| Crystal | Space group | Case | Method | Remark | Workfunction [eV] |
|---|---|---|---|---|---|
| (11-20)-oriented chromium aluminium carbide surface | R3m, No. 160 | film 4.2 angstroms in thickness | GGA-PBEsol | - | 4.07 |
| (100)-oriented TaGa₂Al surface | I4/mmm, No. 139 | film 11.4 angstroms in thickness | optB88-vdW | - | 4.52 |
| VCoGe | Pnma | (100) surface, 14.9 Å film | r²SCAN+rVV10 | - | 4.07 |
| (11-20)-oriented Pt₂Pd₇ surface | P-31m, No. 162 | film 9.5 angstroms in thickness | r²SCAN+D3(BJ) | - | 5.07 |
| Au2Ag3Zn6 | - | (001) film, about 10 Å thick (on the ordered crystal's own axes), with Pt for the outermost Au | GGA-PBEsol | - | 4.77 |
| (100)-oriented La₃Cu₂Zn₇ surface | C2/m, No. 12 | film 4.4 angstroms in thickness | r²SCAN | - | 3.16 |
| CaY₃ | - | (0001) film, approximately 11 Å in thickness, {0001}-oriented in the parent hexagonal frame, lanthanum in place of the outermost calcium | HSE06 | doubtful: this k-mesh is coarse for a metal | 3.42 |
| (010)-oriented ordered Hf₀.₅Zr₀.₅Ge surface | Pmc2₁, No. 26 | film 5.3 angstroms in thickness | HSE06 | - | 3.98 |
| (100)-oriented Ir₃RhIn₄ surface | I4/mmm, No. 139 | film 9.1 angstroms in thickness | HSE06 | - | 4.81 |
| (010)-oriented Zr₂Ru₃PdSi₃ surface | Amm2, No. 38 | film 21.7 angstroms in thickness | r²SCAN+D3(BJ) | - | 3.73 |
| (0001)-oriented TaW₂Mo₂ surface | R-3m, No. 166 | film 4.6 angstroms in thickness | HSE06 | - | 3.89 |
| (010)-oriented VCr₂ surface | Cmcm, No. 63 | film 12.2 angstroms in thickness | LDA | - | 4.70 |